Computed values

crystal	system	functional	remark	shortest Si-Ni bond distance [Å]	Si-Ni bond length (max) [Å]	bond length d(Si-Si) [Å]	silicon–carbon bond distance to the adsorbate [Å]
clean (010) face of orthorhombic NiSi (Pnma, shortest axis b)	surface Si atom (bonded to 4 Ni and Si, and to C of the adsorbate; 0.2 Å above the adsorbate-free surface's top heavy atom; one of 2 alike) beside intact adsorbed NiCp2, 0.89 nm⁻² coverage	r²SCAN+rVV10	the thin slab distorts; the surface is metastable, as it has a lower form; partly dissociated, with a bond stretched by over 18%	2.31	2.46	2.47	1.96